Computed values

Sn2Se3 [No. 15] was studied in PBEsol, where its density ρ equals 6.091 g/cm³, its average distance from each atom to its closest neighbor equals 2.611 Å, its a-axis length equals 9.230 Å, its cell parameter along the b axis equals 7.204 Å, its lattice constant c equals 8.085 Å and its conventional unit-cell parameter β equals 105.8 degrees.

Within SevenNet-l3i5 (machine-learned potential), Hg4ZnSe5 [R-3m] is found to have a heat of formation of -0.11 eV atom⁻¹.

Within PET-OMat-S (machine-learned potential), TaNb2CrN4 [No. 160] (remark: without LO-TO splitting) is found to have a highest phonon wavenumber at q = 0 (without LO–TO splitting) of 613 cm⁻¹.

La6As2SbBi3 [C2/m] (+1% biaxial strain in the (010) plane) was studied in r2SCAN, where its a-axis length equals 20.20 Å, its cell parameter along the b axis equals 4.545 Å, its lattice constant c equals 9.287 Å, its density ρ equals 6.937 g/cm³, its average distance from each atom to its closest neighbor equals 3.203 Å and its smallest first-neighbour distance of bismuth equals 3.264 Å.

DyIBr [No. 11] was studied in HISS, where its largest single-site spin moment (m_max) equals 4.005 Bohr magnetons.

MgHf2Ni4Al [No. 164] was studied in r2SCAN, where its density of states within about 0.4 eV of the Fermi energy equals 0.576 states/eV per atom.

HfTa2Cu3Zn6 [Cmm2] was studied in HSE06, where its calculated energy gap equals 0.00 eV.

MnAl2Ga [P63/mmc] (spins parallel) was studied in PBEsol, where its density of states within about 0.4 eV of the Fermi energy equals 0.764 states/eV per atom, its spin polarization near the Fermi level equals -53.78 % and its largest single-site spin moment (m_max) equals 1.143 Bohr magnetons.

FeCoAl2 [No. 123] was studied in r2SCAN (remark: doubtful: it relaxed to a cell whose proportions differ from the given one's by over 8%), where its density of states within about 0.2 eV of the Fermi energy equals 0.448 states/eV per atom, its mean Fermi velocity ⟨vF⟩ equals 4.041 10⁵ m/s, its spin polarization near the Fermi level equals -48.28 % and its largest single-site spin moment (m_max) equals 2.438 Bohr magnetons.

Within r2SCAN, Ti2Ir2CoCuAl2 [No. 115] (up-up-down magnetic order) is found to have a calculated energy gap of 0.00 eV.

Within TM, Mg6RuS6O2 [No. 139] is found to have a V/N of 16.5 Å³ per atom.

Hf2Ta2S5Se3 [P3m1] was studied in LDA, where its density of states within about 0.4 eV of the Fermi energy equals 0.357 states/eV per atom.

Within r2SCAN, Cd3ZnSe3Te [No. 25] is found to have a V/N of 28.6 Å³ per atom.

Within EAM (force field), CoPt2Cu3 [No. 47] ((001) biaxial strain, ε = +1.5%) is found to have a strain energy per atom of 4.120 meV/atom and an average in-plane stress (tensile positive) of 3.571 GPa.

Within SCAN+rVV10, ZrTaSTe3 [P3m1] (+3% biaxial strain in the (0001) plane) is found to have a V/N of 27.5 Å³ per atom.

SnMoTe4 [Cm] was studied in vdW-DF-cx, where its density of states within about 0.2 eV of the Fermi energy equals 0.558 states/eV per atom.

Within r2SCAN, TiAgNiGa [No. 216] is found to have a density of states within about 0.2 eV of the Fermi energy of 0.483 states/eV per atom, a mean Fermi velocity ⟨vF⟩ of 3.547 10⁵ m/s, a Voigt–Reuss–Hill shear modulus of 25.52 GPa, a Hill Young's modulus EH of 72.49 GPa, an elastic constant C11 of 157.2 GPa and an elastic constant C12 of 149.5 GPa.

Within LDA, UPt [No. 63] ((001) biaxial strain, ε = +2.4%) is found to have a calculated energy gap of 0.00 eV. Measurements on unstrained UPt (phase not stated) find a band gap of 0 eV (a metal, no gap).

Within LAK, HfBi [No. 194] is found to have a density of states within about 0.2 eV of the Fermi energy of 0.566 states/eV per atom.

Within TASK, C5H5NO3S [No. 14] is found to have an electron effective mass of 2.45 m₀.

FeNiAu2 [No. 99] was studied in LDA, where its heat of formation equals 0.09 eV atom⁻¹.

Within r2SCAN, Li6UO6 [R-3m] (+2% uniaxial strain along [1-100]) is found to have a lowest zone-center optical phonon frequency (negative if imaginary) of 52.85 cm⁻¹, an average high-frequency dielectric constant of 3.036 and a zero-frequency electronic refractive index (directional average) of 1.742.

Within PBEsol, Ba2PtCoSb2 [No. 187] is found to have a transverse elastic wave velocity in the polycrystal of 1.795 km/s and a Debye temperature ΘD from the average sound velocity of 196.7 K.

Within BEEF-vdW, Zn2CrS4 [No. 40] (remark: doubtful: it includes the strain energy of another functional's geometry) is found to have a total energy with respect to the I-42m-ordered phase of 122.3 meV/atom.

Within r2SCAN+D3(BJ), C3H5F5NNb [No. 33] is found to have a heat of formation of -1.40 eV atom⁻¹.

Within PBEsol, InAl4P4Sb [No. 160] ((0001) biaxial strain, ε = +1%) (remark: doubtful: the gap is so narrow that the bands may be inverted) is found to have a reciprocal of the direction-averaged inverse hole effective mass of 0.272 m₀.

Within r2SCAN, Na2TiN2 [No. 164] (using the Cu2TiN2 cell parameters) is found to have a Voigt-Reuss-Hill Poisson ratio ν_VRH of 0.284, a longitudinal wave velocity of the polycrystalline aggregate of 6.697 km/s, a transverse elastic wave velocity in the polycrystal of 3.677 km/s and a Debye temperature ΘD from the average sound velocity of 564.3 K.

V6CoSi7 [No. 123] was studied in r2SCAN (remark: doubtful: it includes the strain energy of another functional's geometry), where its heat of formation equals -0.29 eV atom⁻¹.

KBiHf2O6 [No. 146] was studied in MVS (remark: doubtful), where its reciprocal of the direction-averaged inverse hole effective mass equals 3.554 m₀.

Re3Ir [No. 221] (using the Mn3Ir cell parameters) was studied in PBEsol, where its density of states within about 0.2 eV of the Fermi energy equals 0.589 states/eV per atom, its mean Fermi velocity ⟨vF⟩ equals 7.061 10⁵ m/s, its Voigt–Reuss–Hill shear modulus equals 433.4 GPa, its Hill Young's modulus EH equals 1142 GPa, its elastic constant C11 equals 1391 GPa and its elastic constant C12 equals 872.8 GPa.

Within MEAM (force field), Mn5CoNi [No. 160] is found to have a lowest zone-center optical phonon frequency (negative if imaginary) of 46.10 cm⁻¹.

CsBrF2 [No. 166] was studied in PBEsol (remark: without LO-TO splitting), where its highest phonon wavenumber at q = 0 (without LO–TO splitting) equals 454 cm⁻¹.